Task: estimate the PBEsol ΔSCF on r2SCAN+rVV10 geometries result for a surface Hf atom (bonded to 4 O and 2 F, and to O of the adsorbate; 1.0 Å below the adsorbate-free surface's top heavy atom) beside intact adsorbed iPrOH on fluorinated monoclinic HfO2(001), with 7.6 bridging F per nm² (coverage 0.95 per nm²) (remark: its lab check passed, but had no case like this; one of several forms of this termination; the surface is metastable, as it has a lower form; less sure for a transition metal in a compound).
Answer: hafnium 4f7/2 core-electron binding energy shift (ΔCEBE) from the same level in the substrate 0.13 eV